With PBE0, we obtain for lead tantalum fluoride (PbTaF$_{7}$) in #11 a net magnetization of 0.00 μB/atom.
Calculations on the (151) face of intermetallic SrMg$_{4}$Ga$_{2}$ in #65 with r²SCAN yield a work function φ of 3.45 eV.
With r²SCAN, we obtain for the (201) face of Ho$_{4}$BS$_{3}$ in #65 a work function φ of 2.92 eV.
Calculations on calcium copper sulfide (CaCu$_{2}$S$_{2}$) in #164 with phonons at Γ and the response to a field (r2SCAN+rVV10) yield a zero-frequency dielectric constant ε(0) given to AMSET of 12.1 and an effective polar-mode energy E$_{po}$ of 38 meV.